| formula | symmetry | system | method | remark | result |
|---|---|---|---|---|---|
| RuTi | Pm-3m | N migration by the interstitial mechanism, under 1 bar each of NH3 and H2, as if the solution stayed dilute and no compound formed | r2SCAN+rVV10 + harmonic transition-state theory on rescaled r2SCAN geometries and vibrations | not checked against measurements; beyond the dilute limit, so only a formal value | log10 permeability in atoms/(m·s) at 400 °C 5.8; log10 permeability in atoms/(m·s) at 800 °C 12.8 |
| Ti2N | P42/mnm | P migration by the interstitial mechanism, at rest P takes a site of N and pushes that atom out, in the fastest direction, along [001], under 1 bar each of PH3 and H2, as if the solution stayed dilute and no compound formed | r2SCAN + harmonic transition-state theory | not checked against measurements; the lowest interstitial has a host atom off its site, which may take a high barrier to reach; in the undisturbed crystal it would dissolve less, bind to vacancies more strongly and perhaps move faster; one saddle of the network is mostly a move of host atoms, with an assumed prefactor; a lower path may have been missed; reaching this path from the most stable site may cost more; beyond the dilute limit, so only a formal value | log10 permeability in atoms/(m·s) at 800 °C 16.2 |
| cubic tungsten | Pm-3n | diffusion of interstitial iodine, under 1 bar each of HI and H2, as if the solution stayed dilute and no compound formed | r2SCAN+rVV10 + harmonic transition-state theory on rescaled r2SCAN geometries and vibrations | not checked against measurements; the small cell strains the interstitial, raising its energy; the small cell strains the saddle, raising its energy | log10 permeability in atoms/(m·s) at 100 °C -156.8; log10 permeability in atoms/(m·s) at 400 °C -79.6; log10 permeability in atoms/(m·s) at 800 °C -43.8 |
| trigonal ditantalum nitride | P-31m | diffusion of interstitial helium, in the fastest direction, within the (001) plane, under 1 bar of He, as if the solution stayed dilute and no compound formed | r2SCAN+rVV10 + harmonic transition-state theory on rescaled r2SCAN geometries and vibrations | not checked against measurements; reaching this path from the most stable site may cost more | log10 permeability in atoms/(m·s) at 100 °C -52.2; log10 permeability in atoms/(m·s) at 400 °C -21.8; log10 permeability in atoms/(m·s) at 800 °C -7.7 |
| cubic titanium carbide | Fm-3m | diffusion of interstitial nitrogen, at rest N takes a site of C and pushes that atom out, under 1 bar each of NH3 and H2, as if the solution stayed dilute and no compound formed | r2SCAN+rVV10 + harmonic transition-state theory on rescaled r2SCAN geometries and vibrations | not checked against measurements; the lowest interstitial has a host atom off its site, which may take a high barrier to reach; in the undisturbed crystal it would dissolve less, bind to vacancies much more strongly and perhaps move faster | log10 permeability in atoms/(m·s) at 100 °C -40.3; log10 permeability in atoms/(m·s) at 400 °C -11.8; log10 permeability in atoms/(m·s) at 800 °C 1.7 |
| Mo | Im-3m | I migration by the interstitial mechanism, under 1 bar each of HI and H2, as if the solution stayed dilute and no compound formed | RPBE + harmonic transition-state theory on rescaled r2SCAN geometries and vibrations | not checked against measurements; the small cell strains the interstitial, raising its energy; the small cell strains the saddle, raising its energy | log10 permeability in atoms/(m·s) at 100 °C -136.1; log10 permeability in atoms/(m·s) at 400 °C -68.3; log10 permeability in atoms/(m·s) at 800 °C -36.7 |
| Ni2Al3 | P-3m1 | I migration by the interstitial mechanism, at rest I takes a site of Al and pushes that atom out, in the fastest direction, along [001], under 1 bar each of HI and H2, as if the solution stayed dilute and no compound formed | PBEsol + harmonic transition-state theory on rescaled r2SCAN geometries and vibrations | not checked against measurements; the lowest interstitial has a host atom off its site, which may take a high barrier to reach; in the undisturbed crystal it would dissolve less, bind to vacancies much more strongly and perhaps move faster; one saddle of the network is mostly a move of host atoms, with an assumed prefactor; reaching this path from the most stable site may cost more | log10 permeability in atoms/(m·s) at 100 °C -51.7; log10 permeability in atoms/(m·s) at 400 °C -21.1; log10 permeability in atoms/(m·s) at 800 °C -6.9 |
| orthorhombic titanium monosilicide | Pnma | diffusion of interstitial phosphorus, in the fastest direction, along [010], under 1 bar of P2, as if the solution stayed dilute and no compound formed | PBEsol + harmonic transition-state theory on rescaled r2SCAN geometries and vibrations | not checked against measurements | log10 permeability in atoms/(m·s) at 100 °C -24.9; log10 permeability in atoms/(m·s) at 400 °C -6.2; log10 permeability in atoms/(m·s) at 800 °C 2.5 |
| hexagonal niobium disilicide | P6_222 | diffusion of interstitial boron, in the fastest direction, within the (001) plane, under 1 bar each of B2H6 and H2, as if the solution stayed dilute and no compound formed | r2SCAN + harmonic transition-state theory | not checked against measurements | log10 permeability in atoms/(m·s) at 100 °C -14.0 |
| cubic nickel | Fm-3m | diffusion of interstitial bromine, ferromagnetic, under 1 bar each of HBr and H2, as if the solution stayed dilute and no compound formed | r2SCAN + harmonic transition-state theory on rescaled RPBE geometries and vibrations | not checked against measurements; the small cell strains the interstitial, raising its energy; the small cell strains the saddle, raising its energy; this functional tends to overestimate metals' moments | log10 permeability in atoms/(m·s) at 100 °C -89.8; log10 permeability in atoms/(m·s) at 400 °C -42.2; log10 permeability in atoms/(m·s) at 800 °C -20.1 |
| NiSi | Pnma | C migration by the interstitial mechanism, in the fastest direction, along [100], under 1 bar each of CH4 and H2, as if the solution stayed dilute and no compound formed | RPBE + harmonic transition-state theory on rescaled r2SCAN geometries and vibrations | not checked against measurements; one hop wasn't confirmed by a DFT saddle, so a barrier may be higher; reaching this path from the most stable site may cost more | log10 permeability in atoms/(m·s) at 100 °C -38.3; log10 permeability in atoms/(m·s) at 400 °C -8.9; log10 permeability in atoms/(m·s) at 800 °C 5.0 |
| Ta5N6 | P63/mcm | H migration by the interstitial mechanism, no tunneling, in the fastest direction, along [001], under 1 bar of H2, as if the solution stayed dilute and no compound formed | PBEsol + harmonic transition-state theory on rescaled r2SCAN geometries and vibrations | not checked against measurements; the real crystal is probably full of vacancies, unlike this ideal one | log10 permeability in atoms/(m·s) at 100 °C -7.6; log10 permeability in atoms/(m·s) at 400 °C 4.4; log10 permeability in atoms/(m·s) at 800 °C 9.9 |
| cubic gold | Fm-3m | diffusion of interstitial nitrogen, under 1 bar of N2, as if the solution stayed dilute and no compound formed | r2SCAN+rVV10 + harmonic transition-state theory on rescaled r2SCAN geometries and vibrations | the same calculation in r2SCAN missed its lab check on diffusivities | log10 permeability in atoms/(m·s) at 100 °C -41.7; log10 permeability in atoms/(m·s) at 400 °C -14.9; log10 permeability in atoms/(m·s) at 800 °C -2.4 |
| hexagonal zirconium diboride | P6/mmm | diffusion of interstitial fluorine, in the fastest direction, within the (001) plane, under 1 bar each of HF and H2, as if the solution stayed dilute and no compound formed | RPBE + harmonic transition-state theory on rescaled r2SCAN geometries and vibrations | not checked against measurements | log10 permeability in atoms/(m·s) at 100 °C -78.1; log10 permeability in atoms/(m·s) at 400 °C -35.6; log10 permeability in atoms/(m·s) at 800 °C -15.8 |
| Mo2C | Pbcn | S migration by the interstitial mechanism, at rest S takes a site of C and pushes that atom out, in the fastest direction, along [001], under 1 bar each of H2S and H2, as if the solution stayed dilute and no compound formed | PBEsol + harmonic transition-state theory on rescaled r2SCAN geometries and vibrations | not checked against measurements; the lowest interstitial has a host atom off its site, which may take a high barrier to reach; in the undisturbed crystal it would dissolve less, bind to vacancies more strongly and perhaps move faster; one saddle of the network is mostly a move of host atoms, with an assumed prefactor; reaching this path from the most stable site may cost more | log10 permeability in atoms/(m·s) at 100 °C -37.6; log10 permeability in atoms/(m·s) at 400 °C -12.2; log10 permeability in atoms/(m·s) at 800 °C -0.3 |
| hexagonal tantalum disilicide | P6_222 | diffusion of interstitial phosphorus, on the way P takes a site of Si and pushes that atom out, in the fastest direction, along [001], under 1 bar each of PH3 and H2, as if the solution stayed dilute and no compound formed | r2SCAN+rVV10 + harmonic transition-state theory on rescaled r2SCAN geometries and vibrations | not checked against measurements; one saddle of the network is mostly a move of host atoms, with an assumed prefactor | log10 permeability in atoms/(m·s) at 100 °C -40.7; log10 permeability in atoms/(m·s) at 400 °C -12.5; log10 permeability in atoms/(m·s) at 800 °C 0.7 |
| hexagonal rhenium | P6_3/mmc | diffusion of interstitial fluorine, in the fastest direction, along [001], under 1 bar each of HF and H2, as if the solution stayed dilute and no compound formed | RPBE + harmonic transition-state theory on rescaled r2SCAN geometries and vibrations | not checked against measurements; reaching this path from the most stable site may cost more | log10 permeability in atoms/(m·s) at 100 °C -63.0; log10 permeability in atoms/(m·s) at 400 °C -27.2; log10 permeability in atoms/(m·s) at 800 °C -10.6 |